* bare W(110) slab, inhibitor layer of N,N-dimethylaniline (bound by PhNMe2 → C8H10N* + ½ H2), 1.48 nm² cell, 0.7 molecules per nm²: r2SCAN+rVV10 mean length of the C-W bonds to the surface 2.43 Å, mean length of the N-W bonds to the surface 2.17 Å, mean Bader charge of a molecule's largest adsorbed fragment -1.54 e, change in the cell's dipole moment from the uninhibited surface (positive if its positive end points outward) 0.92 e Å